Simulation summary

| Compound | Space group | Case | Theory | Result |
|---|---|---|---|---|
| Ag3Cu3Pt | Cmcm | +0.5% biaxial strain in the (100) plane | optPBE-vdW | DOS within ~0.4 eV of E<sub>F</sub> 0.310 states/eV per atom; E<sub>strain</sub> 0.370 meV atom⁻¹; ⟨σ<sub>∥</sub>⟩ (tension positive) 0.726 GPa |
| Pr2Hf2O5S2 | I4/mmm | - | MACE-MPA-0 (machine-learned potential) | bulk modulus 130 GPa |